Computed values

crystal  space group  functional  calculated band gap [eV]  measured
hollandite-type manganese dioxide  -  hybrid DFT (HSE06)  3.05  band gap = 1.3 eV (α)
trigonal MoYSbO7  P-3  hybrid DFT (HSE06)  3.23  -